Pd at the Σ3 (112)[1-10] symmetric tilt grain boundary in fcc Cu, one solute atom per 0.63 nm² / r2SCAN meta-GGA (remark: not checked against measurements) / free-surface segregation energy from a substitutional site in bulk Cu (negative if bound) (solute at its most stable site on either fracture surface) -0.14 eV